Simulation summary

With r2SCAN+rVV10, we obtain for the reaction Hf(NMe2)4 → C8H23HfN4* + H* (by C-H scission; Hf(NMe2)4 = tetrakis(dimethylamido)hafnium) at a full inhibitor layer of butanethiol (bound by BuSH → C4H9S* + H*; 3.6 per nm²) on bare Si-Co-Si-terminated CoSi2(111) surface (simulation cell cross-section 1.10 nm²) (remark: not checked against measurements; from a constrained structure, not a true saddle) an apparent barrier (transition state vs. separated reactants) of 1.28 eV, an activation energy from the adsorbed state of 2.13 eV and a transition-state energy difference between the inhibited and uninhibited surfaces (inhibited − uninhibited, each at its best site) of 3.89 eV.

Calculations on the reaction MoF6 → MoF6* (between the inhibitors) at a full inhibitor layer of ethanol (bound by EtOH → C2H5O* + ½ H2; 6.7 per nm²) on pristine W(110) (simulation cell cross-section 1.48 nm²) with rev-vdW-DF2//r2SCAN+rVV10 (remark: not checked against measurements; the top may be a constrained point on the way into the layer) yield an apparent barrier (transition state vs. separated reactants) of -0.56 eV.

With rev-vdW-DF2//r2SCAN+rVV10, we obtain for the reaction Hf(NMe2)4 → Hf(NMe2)3* + NMe2* (Hf(NMe2)4 = tetrakis(dimethylamido)hafnium) at a full inhibitor layer of octylphosphonic acid (bound by OctPO3H2 → PC8H18O3* + ½ H2; 5.4 per nm²), less one molecule per cell, on bare Cu(111) (1.48 nm² cell) (remark: not checked against measurements; a surface atom is drawn up, over an unknown barrier; from a constrained structure, not a true saddle; its electronic state is in doubt; the inhibitors move aside, over an unknown barrier; the reference layer relaxed to a lower form) an apparent barrier (transition state vs. separated reactants) of 4.46 eV and an activation energy from the adsorbed state of 4.90 eV.

With RPBE//r2SCAN+rVV10, we obtain for the reaction Ru(acac)3 → Ru(acac)2* + acac* (Ru(acac)3 = tris(acetylacetonato)ruthenium) on pristine Ru(0001) (simulation cell cross-section 1.57 nm²) (remark: r2SCAN+rVV10 missed its lab check on barriers; a higher saddle may lie on the way) an apparent barrier (transition state vs. separated reactants) of 1.77 eV.

With r2SCAN+rVV10, we obtain for the reaction Hf(NMe2)4 → HfC8H24N4(H)* (in which the surface's O-H bond parts, with what it took from the surface in brackets; Hf(NMe2)4 = tetrakis(dimethylamido)hafnium) at a full inhibitor layer of 1-hexyne (bound by BuCCH + OH* → C6H9* + H2O; 5.0 per nm²), less one molecule per cell, on non-crystalline HfO2 with 6.7 surface OH groups per square nanometer (simulation cell cross-section 1.19 nm²) (remark: not checked against measurements; from a constrained structure, not a true saddle; one patch of a glass that a learned potential made; the top may be a constrained point on the way into the layer) an apparent barrier (transition state vs. separated reactants) of -0.66 eV.

Calculations on the reaction Ru(tmm)(CO)3 → Ru(tmm)(CO)2* + CO (Ru(tmm)(CO)3 = tricarbonyl(trimethylenemethane)ruthenium) on (0001)-oriented hexagonal La2O3 with a hydroxyl-terminated surface carrying 10.0 OH sites per nm² (simulation cell cross-section 1.20 nm²) with rev-vdW-DF2//r2SCAN+rVV10 (remark: r2SCAN+rVV10 missed its lab check on barriers; a lower path may exist; other bonds change too; the slab has a lower form; the surface has many forms, and lower ones may exist) yield an apparent barrier (transition state vs. separated reactants) of 1.01 eV.

With rev-vdW-DF2//r2SCAN+rVV10, we obtain for the reaction [C4H7O]* + Hf(NMe2)4 → NMe2* + [C4H7O]Hf(NMe2)3* (Hf(NMe2)4 = tetrakis(dimethylamido)hafnium) at a full inhibitor layer of butanal (bound by butanal → C4H7O* + ½ H2; 5.4 per nm²) on pristine Pt(111) (simulation cell cross-section 1.67 nm²) (remark: not checked against measurements; a structure isn't fully relaxed; from a constrained structure, not a true saddle; the reference layer relaxed to a lower form) an apparent barrier (transition state vs. separated reactants) of 2.95 eV and an activation energy from the adsorbed state of 3.48 eV.

With HSE06-D3(BJ)//r2SCAN+rVV10, we obtain for the reaction O-H* + Ru(acac)2(CO)2 → O-Ru(acac)(CO)2* + Hacac (Ru(acac)2(CO)2 = bis(acetylacetonato)dicarbonylruthenium) at a full inhibitor layer of (dimethylamino)trimethylsilane (bound by SiMe3(NMe2) + H* → SiC3H9* + C2H7N; 2.8 per nm²), less one molecule per cell, on non-crystalline SiO2 with 4.1 surface OH groups per square nanometer (simulation cell cross-section 1.45 nm²) (remark: not checked against measurements; one patch of a glass that a learned potential made; the slab has a lower form; the top may be a constrained point on the way into the layer) an apparent barrier (transition state vs. separated reactants) of 0.31 eV and a transition-state energy difference between the inhibited and uninhibited surfaces (inhibited − uninhibited, each at its best site) of 0.71 eV.

With ωB97M-V//r2SCAN+rVV10, we obtain for the reaction N-H* + Mn(iPr-amd)2 → N-Mn(iPr-amd)* + HiPr-amd (Mn(iPr-amd)2 = bis(N,N'-diisopropylacetamidinato)manganese) on amorphous Si3N4 surface with 4.3 NH2 nm⁻² and 4.3 NH nm⁻² (simulation cell cross-section 2.33 nm²) (remark: r2SCAN+rVV10 missed its lab check on barriers; a higher saddle may lie on the way; its edge-sharing tetrahedra may be unusually reactive; one patch of a glass that a learned potential made; the slab has a lower form) an apparent barrier (transition state vs. separated reactants) of -1.24 eV.

Calculations on the reaction [C2H5O]* + Hf(NMe2)4 → NMe2* + [C2H5O]Hf(NMe2)3 (Hf(NMe2)4 = tetrakis(dimethylamido)hafnium) at a full inhibitor layer of ethanol (bound by EtOH + OH* → C2H5O* + H2O; 5.7 per nm²), less one molecule per cell, on wurtzite CoO(0001) with 5.7 bridging OH per nm² (a model of cobalt's native oxide) (1.40 nm² cell) with optB88-vdW//r2SCAN+rVV10 (remark: not checked against measurements; from a constrained structure, not a true saddle; this method nearly closes the oxide's gap) yield an apparent barrier (transition state vs. separated reactants) of 0.28 eV and an activation energy from the adsorbed state of 1.14 eV.

With rev-vdW-DF2//r2SCAN+rVV10, we obtain for the reaction O-H* + Ru(tmm)(CO)3 → O-Ru(CO)3(tmm·H)* (Ru(tmm)(CO)3 = tricarbonyl(trimethylenemethane)ruthenium) at a full inhibitor layer of aniline (bound by aniline + OH* → C6H6N* + H2O; 2.7 per nm²) on amorphous MoO3 with 4.1 OH per nm² (a model of molybdenum's native oxide) (1.46 nm² cell) (remark: not checked against measurements; a surface atom is drawn up, over an unknown barrier; from a constrained structure, not a true saddle; one patch of a glass that a learned potential made) an apparent barrier (transition state vs. separated reactants) of 0.70 eV, an activation energy from the adsorbed state of 1.40 eV and a transition-state energy difference between the inhibited and uninhibited surfaces (inhibited − uninhibited, each at its best site) of 0.52 eV.

Calculations on the reaction O-H* + MoCl5 → O-MoCl4* + HCl at a full inhibitor layer of 1,2-ethanedithiol (bound by ethanedithiol + OH* → C2H5S2* + H2O; 2.7 per nm²) on non-crystalline Al2O3 with 7.2 surface OH groups per square nanometer (simulation cell cross-section 1.11 nm²) with HSE06-D3(BJ)//r2SCAN+rVV10 (remark: not checked against measurements; an unconfirmed saddle; one patch of a glass that a learned potential made; the slab has a lower form) yield an apparent barrier (transition state vs. separated reactants) of 0.34 eV, an activation energy from the adsorbed state of 1.83 eV and a transition-state energy difference between the inhibited and uninhibited surfaces (inhibited − uninhibited, each at its best site) of 1.79 eV.

Calculations on the reaction O-H* + MoO2Br2 → O-MoOBr2(OH)* on model Ru native oxide: disordered RuO2 overlayer on Ru(0001), 3.8 OH per nm² (simulation cell cross-section 1.57 nm²) with r2SCAN+rVV10 (remark: this method missed its lab check on barriers; a structure isn't fully relaxed; one patch of a glass that a learned potential made; other bonds change too) yield an apparent barrier (transition state vs. separated reactants) of -1.08 eV.

Calculations on the reaction Ru(tmm)(CO)3 → Ru(tmm)(CO)2* + CO (Ru(tmm)(CO)3 = tricarbonyl(trimethylenemethane)ruthenium) at a full inhibitor layer of butylphosphonic acid (bound by BuPO3H2 + OH* → PC4H10O3* + H2O; 4.7 per nm²) on non-crystalline Ta2O5 with 4.7 surface OH groups per square nanometer (simulation cell cross-section 1.27 nm²) with HSE06-D3(BJ)//r2SCAN+rVV10 (remark: not checked against measurements; a structure isn't fully relaxed; from a constrained structure, not a true saddle; one patch of a glass that a learned potential made; other bonds change too; the inhibitors move aside, over an unknown barrier; the slab has a lower form) yield an apparent barrier (transition state vs. separated reactants) of 9.89 eV, an activation energy from the adsorbed state of 10.40 eV and a transition-state energy difference between the inhibited and uninhibited surfaces (inhibited − uninhibited, each at its best site) of 9.24 eV.

With ωB97M-V//r2SCAN+rVV10, we obtain for the reaction [C4H9O3P]H* + HfCl4 → [C4H9O3P]HfCl3* + HCl at a full inhibitor layer of butylphosphonic acid (bound by BuPO3H2 + OH* → PC4H10O3* + H2O; 1.4 per nm²) on amorphous WO3 with 4.1 × 10¹⁴ OH/cm² (model of W native oxide) (simulation cell cross-section 1.46 nm²) (remark: not checked against measurements; an unconfirmed saddle; one patch of a glass that a learned potential made) an apparent barrier (transition state vs. separated reactants) of -0.67 eV and an activation energy from the adsorbed state of 0.58 eV.

Calculations on the reaction Hf(NMe2)4 → C8H23HfN4* + H* (by C-H scission; Hf(NMe2)4 = tetrakis(dimethylamido)hafnium) at a full inhibitor layer of butanethiol (bound by BuSH → C4H9S* + ½ H2; 7.0 per nm²), less one molecule per cell, on pristine Rh(111) (simulation cell cross-section 0.99 nm²) with rev-vdW-DF2//r2SCAN+rVV10 (remark: not checked against measurements; a surface atom is drawn up, over an unknown barrier; from a constrained structure, not a true saddle; its electronic state is in doubt; r2SCAN+rVV10's magnetism here may be an artefact; the reference layer relaxed to a lower form) yield an apparent barrier (transition state vs. separated reactants) of 3.85 eV, an activation energy from the adsorbed state of 4.43 eV and a transition-state energy difference between the inhibited and uninhibited surfaces (inhibited − uninhibited, each at its best site) of 6.70 eV.

With rev-vdW-DF2//r2SCAN+rVV10, we obtain for the reaction RuO4 → Ru* + O* + O* + O* + O* (in which further bonds part too) on pristine Ta(110) (simulation cell cross-section 1.23 nm²) (remark: r2SCAN+rVV10 missed its lab check on barriers; a higher saddle may lie on the way; a structure isn't fully relaxed; other bonds change too) an apparent barrier (transition state vs. separated reactants) of -12.80 eV and a maximum activation energy from any minimum along the reaction path of 0.01 eV.

Calculations on the reaction Ru(acac)2(CO)2 → C12H13O6Ru* + H* (by C-H scission; Ru(acac)2(CO)2 = bis(acetylacetonato)dicarbonylruthenium) on pristine Mo(110) (simulation cell cross-section 1.54 nm²) with optB88-vdW//r2SCAN+rVV10 (remark: r2SCAN+rVV10 missed its lab check on barriers; a lower path may exist) yield an apparent barrier (transition state vs. separated reactants) of -4.17 eV.

With ωB97M-V//r2SCAN+rVV10, we obtain for the reaction O-[C3H9Si]* + Ru(EtCp)2 → O-Ru(EtCp)* + [C3H9Si]EtCp (Ru(EtCp)2 = bis(ethylcyclopentadienyl)ruthenium) at a full inhibitor layer of (dimethylamino)trimethylsilane (bound by SiMe3(NMe2) + H* → SiC3H9* + C2H7N; 2.5 per nm²) on amorphous Si2N2O functionalized with NH2 at 1.7/nm², OH at 3.4/nm² and NH at 3.4/nm² (simulation cell cross-section 1.18 nm²) (remark: not checked against measurements; from a constrained structure, not a true saddle; its edge-sharing tetrahedra may be unusually reactive; one patch of a glass that a learned potential made; the slab has a lower form) an apparent barrier (transition state vs. separated reactants) of 4.68 eV and an activation energy from the adsorbed state of 5.46 eV.

Calculations on the reaction [C6H5O]* + Ru(tmm)(CO)3 → [C6H5O]Ru(tmm)(CO)2* + CO (Ru(tmm)(CO)3 = tricarbonyl(trimethylenemethane)ruthenium) at a full inhibitor layer of phenol (bound by phenol → C6H5O* + ½ H2; 5.6 per nm²), less one molecule per cell, on bare TiN(100) (1.78 nm² cell) with rev-vdW-DF2//r2SCAN+rVV10 (remark: not checked against measurements; from a constrained structure, not a true saddle) yield an apparent barrier (transition state vs. separated reactants) of 6.88 eV and an activation energy from the adsorbed state of 7.60 eV.

With r2SCAN+rVV10, we obtain for the reaction Ru(EtCp)2 → C14H17Ru* + H* (by C-H scission, on the surface's metal atoms; Ru(EtCp)2 = bis(ethylcyclopentadienyl)ruthenium) on bare tetragonal W2N(001), of the β-Mo2N type (1.46 nm² cell) (remark: this method missed its lab check on barriers; crowded by its periodic images; the slab has a lower form) an apparent barrier (transition state vs. separated reactants) of -4.22 eV.